A surface Mo atom (bonded to O and 10 Mo, and to S of the adsorbate; 1.1 Å below the adsorbate-free surface's top heavy atom) beside intact adsorbed EtSH on Mo(110), with half a layer of O in threefold hollows (2×1) (coverage 0.89 per nm²) was studied in r2SCAN ΔSCF on r2SCAN+rVV10 geometries (remark: its lab check passed, but had no case like this; at best metastable, as a reacted form is lower), where its Mo 3d5/2 binding energy (referenced to the Fermi level, calibrated to one measured line) equals 228.14 eV, its ΔEB(Mo 3d5/2) relative to the substrate line equals 0.24 eV, its Mo 3d5/2 core-level shift excluding final-state screening, relative to the same line of the substrate equals 0.37 eV and its screening component of the substrate-referenced molybdenum 3d5/2 binding-energy shift equals -0.13 eV.